Simulation summary

At the GGA-PBE level, Sr2ZrHfO6 (C2/m) shows a density of 6.378 g/cm³, a mean distance to the nearest neighbour of 2.185 Å, a lattice constant a of 10.09 Å, a lattice constant b of 5.852 Å, a lattice constant c of 5.859 Å and a β of the conventional cell of 125.5 °.
According to DFT-LDA, HfSi₄CGe₄ (R3m) has a volume of 18.9 Å³ per atom.
According to GGA-PBEsol, YLuSi2O7 (C2) (+2.25% uniaxial strain along [010]) has an energy relative to the unstrained cell of 2.093 meV/atom and a uniaxial stress, positive in tension of 2.552 GPa.
At the r²SCAN level, Co₆WTa (Fm-3m) shows a formation energy of 0.03 eV per atom.